Boltzmann equation in r2SCAN, with Ba's mass set to 24 gives BaNiO3 (P63cm) (temperature: 300, grain: 20, mass of: Ba, mass: 24.0) a mean LTC at 300 K and 20 nm grain size from BTE calculations with the r2SCAN meta-GGA after changing one element's atomic mass of 7.03 W/mK.